| compound | case | method | remark | O 1s binding energy shift without final-state effects, relative to the O average in the defect-free film [eV] | ΔE_B(O 1s, initial state) with respect to the same site in the defect-free cell [eV] |
|---|---|---|---|---|---|
| amorphous Ga-Zn-O with Ga:Zn = 5:1 | O atom (bonded to 2 Ga; to 2 Ga and 1 Zn without the defect; 1.55 Å from the defect) at interstitial H (charge +1; as a hydroxyl; nearest metals Ga at 2.3 Å, Ga at 2.5 Å, Zn at 2.6 Å, Ga at 2.6 Å and Zn at 3.1 Å) | DFT (r2SCAN) | not checked against measurements; a learned potential made the glass; without the cell's charged background, about 0.2 eV higher per unit of positive charge; with the core hole its sign may differ | 0.00 | 0.10 |
| non-crystalline In–Ga–Zn oxide with [In]:[Ga]:[Zn] = 3:2:1 | O atom (bonded to 2 In and 1 Ga; 2.48 Å from the defect) at interstitial H (charge -1; as a hydroxyl; nearest metals Ga at 2.4 Å, Ga at 2.5 Å, Zn at 2.5 Å, In at 2.7 Å and In at 2.7 Å) | DFT (r2SCAN) | not checked against measurements; a learned potential made the glass; it may ionize in a larger cell; metals trap two of the electrons, and in HSE06 such forms are almost never as stable as charge +1; without the cell's charged background, about 0.2 eV higher per unit of positive charge; with the core hole its sign may differ | -0.48 | -0.21 |
| low-density a-InGaZnO4 model with ρ = 5.24 g·cm⁻³ | O atom (bonded to 1 Ga and 3 Zn; 3.16 Å from the defect) at an O vacancy with one H 2.4 Å away (charge -1; as H on metal; the missing O was bonded to 1 Ga and 2 Zn; the metals nearest to the vacant site are Zn at 1.5 Å, Ga at 1.6 Å, Zn at 1.6 Å, Zn at 3.5 Å and Ga at 3.6 Å) | DFT (r2SCAN) | not checked against measurements; a learned potential made the glass; metals trap two of the electrons, and in HSE06 such forms are almost never as stable as charge +1; without the cell's charged background, about 0.2 eV higher per unit of positive charge; with the core hole its sign may differ | 0.20 | -0.08 |
| amorphous In-Ga-O with In:Ga = 1:5 | O atom (bonded to 1 In and 2 Ga; 3.50 Å from the defect) at interstitial H (charge -1; as H on metal; nearest metals Ga at 1.5 Å, Ga at 3.0 Å, Ga at 3.0 Å, Ga at 3.2 Å and Ga at 3.3 Å) | DFT (r2SCAN) | not checked against measurements; a learned potential made the glass; usually not the lowest form at this charge; without the cell's charged background, about 0.2 eV higher per unit of positive charge; with the core hole its sign may differ | 0.35 | 0.06 |
| amorphous Ga-Zn oxide (Ga:Zn = 1:2) | O atom (bonded to 2 Ga and 1 Zn; 3.46 Å from the defect) at interstitial H (charge -1; as a hydroxyl; nearest metals Zn at 2.5 Å, Ga at 2.5 Å, Zn at 2.6 Å, Ga at 2.7 Å and Zn at 2.8 Å) | DFT (r2SCAN) | not checked against measurements; a learned potential made the glass; it may ionize in a larger cell; metals trap two of the electrons, and in HSE06 such forms are almost never as stable as charge +1; without the cell's charged background, about 0.2 eV higher per unit of positive charge; with the core hole its sign may differ | 0.11 | -0.06 |
| amorphous Ga-Zn-O with Ga:Zn = 1:1 | O atom (bonded to 2 Ga and 1 Zn; 3.89 Å from the defect) at interstitial H (charge +1; as a hydroxyl; nearest metals Zn at 2.3 Å, Ga at 2.3 Å, Zn at 2.4 Å, Ga at 2.6 Å and Ga at 2.6 Å) | DFT (r2SCAN) | not checked against measurements; a learned potential made the glass; without the cell's charged background, about 0.2 eV higher per unit of positive charge; with the core hole its sign may differ | -0.32 | 0.05 |
| amorphous In-Zn-O with In:Zn = 1:2 | O atom (bonded to 1 In and 3 Zn; 3.85 Å from the defect) at an O vacancy holding one H (charge -1; as H on metal; the missing O was bonded to 2 In and 2 Zn; nearest metals In at 1.9 Å, Zn at 2.1 Å, Zn at 2.1 Å, In at 2.2 Å and Zn at 3.5 Å) | DFT (r2SCAN) | not checked against measurements; a learned potential made the glass; it may ionize in a larger cell; metals trap two of the electrons, and in HSE06 such forms are almost never as stable as charge +1; without the cell's charged background, about 0.2 eV higher per unit of positive charge; with the core hole its sign may differ | 0.17 | 0.03 |
| non-crystalline In–Ga–Zn oxide with [In]:[Ga]:[Zn] = 1:3:2 | O atom (bonded to 2 Ga and 1 Zn; 3.19 Å from the defect) at an O vacancy (charge 0; the missing O was bonded to 1 In and 2 Ga; nearest metals Ga at 1.8 Å, In at 1.8 Å, Ga at 2.8 Å, Ga at 3.3 Å and Zn at 3.3 Å) | DFT (r2SCAN) | not checked against measurements; a learned potential made the glass; with the core hole its sign may differ | 0.00 | -0.36 |
| non-crystalline In–Ga–Zn oxide with [In]:[Ga]:[Zn] = 1:1:2 | O atom (bonded to 1 Ga and 2 Zn; 3.01 Å from the defect) at an O vacancy (charge +2; the missing O was bonded to 2 In and 2 Zn; nearest metals Zn at 1.8 Å, In at 2.3 Å, In at 2.3 Å, Zn at 2.8 Å and Ga at 3.3 Å) | DFT (r2SCAN) | not checked against measurements; a learned potential made the glass; without the cell's charged background, about 0.2 eV higher per unit of positive charge; with the core hole its sign may differ | 0.03 | 0.05 |
| amorphous In-Ga-O with In:Ga = 2:1 | O atom (bonded to 3 In and 1 Ga; 2.80 Å from the defect) at an O vacancy (charge +2; the missing O was bonded to 2 In and 1 Ga; nearest metals In at 2.0 Å, In at 2.1 Å, Ga at 2.4 Å, In at 2.9 Å and Ga at 3.4 Å) | DFT (r2SCAN) | not checked against measurements; a learned potential made the glass; includes a lasting rearrangement of the glass; without the cell's charged background, about 0.2 eV higher per unit of positive charge; with the core hole its sign may differ | 0.28 | -0.14 |
| non-crystalline In–Ga–Zn oxide with [In]:[Ga]:[Zn] = 4:1:1 | O atom (bonded to 4 In; 3.21 Å from the defect) at an O vacancy with one H 2.5 Å away (charge -1; as H on metal; the missing O was bonded to 4 In; the metals nearest to the vacant site are In at 1.9 Å, In at 2.0 Å, In at 2.0 Å, In at 2.4 Å and In at 3.7 Å) | DFT (r2SCAN) | not checked against measurements; a learned potential made the glass; the structure isn't a minimum in HSE06; it may ionize in a larger cell; metals trap two of the electrons, and in HSE06 such forms are almost never as stable as charge +1; includes a lasting rearrangement of the glass; without the cell's charged background, about 0.2 eV higher per unit of positive charge; with the core hole its sign may differ | -0.19 | 0.02 |
| amorphous In-Zn oxide (In:Zn = 5:1) | O atom (bonded to 3 In and 1 Zn; 2.52 Å from the defect) at an O vacancy (charge 0; the missing O was bonded to 3 In; nearest metals In at 1.8 Å, In at 1.9 Å, In at 2.2 Å, Zn at 3.4 Å and Zn at 3.5 Å) | DFT (r2SCAN) | not checked against measurements; a learned potential made the glass; it may ionize in a larger cell; includes a lasting rearrangement of the glass; with the core hole its sign may differ | 0.39 | 0.12 |
| amorphous In-Zn-O with In:Zn = 2:1 | O atom (bonded to 4 In; 3.29 Å from the defect) at an O vacancy holding two H (charge +2; as one H on metal and a hydroxyl; the missing O was bonded to 2 In and 2 Zn; nearest metals Zn at 2.2 Å, In at 2.2 Å, Zn at 2.3 Å, In at 2.6 Å and In at 2.9 Å) | DFT (r2SCAN) | not checked against measurements; a learned potential made the glass; includes a lasting rearrangement of the glass; without the cell's charged background, about 0.2 eV higher per unit of positive charge; with the core hole its sign may differ | -0.25 | -0.03 |
| non-crystalline In–Ga–Zn oxide with [In]:[Ga]:[Zn] = 2:3:1 | O atom (bonded to 2 Ga and 1 Zn; 3.13 Å from the defect) at interstitial H (charge -1; as a hydroxyl; nearest metals Ga at 2.4 Å, Zn at 2.6 Å, In at 2.8 Å, Ga at 3.0 Å and Ga at 3.1 Å) | DFT (r2SCAN) | not checked against measurements; a learned potential made the glass; metals trap two of the electrons, and in HSE06 such forms are almost never as stable as charge +1; includes a lasting rearrangement of the glass; without the cell's charged background, about 0.2 eV higher per unit of positive charge; with the core hole its sign may differ | -0.37 | -0.14 |
| amorphous In-Zn-O with In:Zn = 1:1 | O atom (of a hydroxyl; neighbours Zn at 2.13 Å (which has 4 O), In at 2.24 Å (6 O), In at 2.40 Å (5 O); H at 0.990 Å; 0.99 Å from the defect) at interstitial H (charge +1; as a hydroxyl; nearest metals Zn at 2.2 Å, In at 2.6 Å, In at 2.7 Å, In at 2.7 Å and In at 2.9 Å) | DFT (r2SCAN) | not checked against measurements; a learned potential made the glass; without the cell's charged background, about 0.2 eV higher per unit of positive charge; with the core hole its sign may differ | 0.65 | 0.79 |
| amorphous In-Zn oxide (In:Zn = 1:3) | O atom (bonded to 1 In and 3 Zn; 3.73 Å from the defect) at an O vacancy with one H 2.5 Å away (charge -1; as H on metal; the missing O was bonded to 1 In and 3 Zn; the metals nearest to the vacant site are Zn at 1.5 Å, Zn at 1.7 Å, In at 2.1 Å, Zn at 2.1 Å and Zn at 3.1 Å) | DFT (r2SCAN) | not checked against measurements; a learned potential made the glass; it may ionize in a larger cell; metals trap two of the electrons, and in HSE06 such forms are almost never as stable as charge +1; without the cell's charged background, about 0.2 eV higher per unit of positive charge; with the core hole its sign may differ | 0.10 | -0.02 |